Within r²SCAN, tantalum in an interstitial position (Ta_i) in corundum (Al2O3) (net spin 2 μB at charge -1 and 1 μB at charge -2, in a metastable form at charge -1) (remark: one charge is never the lowest (negative U); such energies were too low in their lab check) is found to have a vertical emission energy for radiative electron capture at charge state -1 of 0.73 eV, a vertical optical ionization energy, electron to the conduction band, initial charge state -2 of 3.05 eV, an Eem for hole capture at q = -2 (vertical, if radiative) of 4.10 eV and an optical ionization energy (vertical) for hole detrapping from charge -1 of 6.42 eV.